Calculated properties

r2SCAN+rVV10 run on α-cristobalite SiO2(101) surface with 4.9 single silanol groups per nm², band of the bend of CH bonded to two C and Ir (mixed with the twist of CH2 bonded to two C; the 3rd highest in wavenumber of 8 such; one mode per cell) at the reacting site after the step O-H* + Ir(EtCp)(cod) → O-Ir(cod)* + EtCpH (cod = 1,5-cyclooctadiene), slab model with a cell area of 1.6 nm² (remark: the product may have lower forms) finished: share of the named motion in the band = 41 %
DD-r2SCAN run on monoclinic hafnium oxide (space group P2_1/c), tin–carbon complex (Sn(Hf)–C(O)), O site type: 3 × Hf at mean 2.08 Å, spin polarization 0 μB at q = +2 and 1 μB at q = +1, metastable minimum used for q = +2 (remark: a lower electronic state was found; one charge is never the lowest (negative U); the host also self-traps holes; such barriers missed their lab check, and real ones can be far lower) finished: classical capture barrier from the configuration-coordinate curves (hole capture at charge +1) = 0.40 eV, Marcus capture barrier (hole capture at charge +1) = 0.30 eV